Simulation summary

With DFT-HSE06, we obtain for P replacing Se in arsenic(III) selenide (C2/m) (Wyckoff position 4i, 3-fold coordinated by As, average bond length 2.64 Å) (remark: this method missed its lab check) a highest stable charge of 1 e and a lowest stable charge of -1 e.
Calculations on an interstitial Ti atom in B-niobia (C2/c) with r2SCAN with HSE06 band edges (remark: a lower state may be missing; a further charge may be stable) yield a highest stable charge of 4 e and a lowest stable charge of 1 e.
Calculations on O on S's site in zinc-blende CdS (F-43m) with DD-RSH-CAM yield a highest stable charge of 2 e and a lowest stable charge of 0.00 e.
Calculations on Sr replacing C in 3C-silicon carbide with r2SCAN with HSE06 band edges (remark: a further charge may be stable) yield a highest stable charge of 4 e and a lowest stable charge of 0.00 e.
Calculations on Cl replacing O in rutile titania (P4₂/mnm) with DD-RSH-CAM (remark: a further charge may be stable; this method missed its lab check) yield a highest stable charge of 1 e and a lowest stable charge of 0.00 e.
With DD-RSH-CAM, we obtain for S on F's site in CaF2 (Fm-3m) (remark: a further charge may be stable; the carriers may be the host's own; a charge may not be stable; this method missed its lab check) a highest stable charge of 5 e.
Calculations on C replacing Se in γ-indium monoselenide (site 3a, first coordination shell 3 × In, average site–In distance 2.65 Å) with r2SCAN+rVV10 with HSE06 band edges (remark: a further charge may be stable) yield a highest stable charge of 0.00 e and a lowest stable charge of -1 e.
Calculations on Sc replacing La in hexagonal lanthanum(III) oxide with r2SCAN with HSE06 band edges (remark: the carriers may be the host's own; a charge may not be stable; a further charge may be stable) yield a highest stable charge of 2 e.
With DD-RSH-CAM, we obtain for an interstitial Ag atom in 2H-tungsten disulphide (P6₃/mmc) (remark: a lower state may be missing; a further charge may be stable; this method missed its lab check) a highest stable charge of 1 e and a lowest stable charge of 0.00 e.
With r2SCAN with HSE06 band edges, we obtain for an interstitial Si atom in wurtzite beryllia (P6₃mc) (remark: a lower state may be missing; a further charge may be stable) a highest stable charge of 4 e and a lowest stable charge of -4 e.
With DFT-HSE06, we obtain for F on O's site in α-Ga2O3 (R-3c) (remark: a further charge may be stable; this method missed its lab check) a highest stable charge of 1 e and a lowest stable charge of 0.00 e.
With r2SCAN+rVV10 with HSE06 band edges, we obtain for B replacing Ge in alpha-germanium monotelluride (remark: this method missed its lab check) a highest stable charge of 1 e.
Calculations on an interstitial H atom in cubic zinc(II) selenide with DD-RSH-CAM (remark: this method missed its lab check) yield a highest stable charge of 1 e and a lowest stable charge of -1 e.
Calculations on Cd on W's site in 2H-WSe2 (P63/mmc) with r2SCAN+rVV10 with HSE06 band edges yield a highest stable charge of 1 e and a lowest stable charge of -2 e.
With DFT-HSE06, we obtain for F replacing P in ordered InAs₀.₂₅P₀.₇₅ (P4̄3m) (ordered alloy) a highest stable charge of 2 e and a lowest stable charge of 0.00 e.
Calculations on an interstitial C atom in LiNbO3-type lithium tantalate with r2SCAN with HSE06 band edges (remark: a lower state may be missing) yield a highest stable charge of 4 e and a lowest stable charge of -2 e.